Computed values

With transition-state theory on optB88-vdW//r2SCAN+rVV10 (no better than guessing on published processes), we obtain for the initial uptake of tetrakis(dimethylamido)hafnium with no inhibitor on bare W(110) versus aminated monoclinic HfO2(001), with 3.8 bridging NH2 and 3.8 bridging OH per nm² (precursor supplied at 10 Pa) (remark: r2SCAN+rVV10 missed its lab check on sticking probabilities; first steps on ideal surfaces, not a film's selectivity; the slab has a lower form; this approach missed its lab check on selectivity; uptake on W(110) may be too high) a log10 of the uptake rate on W(110) over that on nitrided HfO2 (150 °C) of 0.0, a log10 of the uptake rate on W(110) over that on nitrided HfO2 (250 °C) of 0.1 and a log10 of the uptake rate on W(110) over that on nitrided HfO2 (350 °C) of 1.2.